Simulation summary

DFT-PBEsol run on tetragonal Hf4Ta3WSi4 in No. 121 (remark: doubtful: the cell and its end members may not have kept one structure) finished: excess enthalpy over a mechanical mixture of P4/nmm HfTaSi and P4/nmm HfWSi = -26.75 meV per atom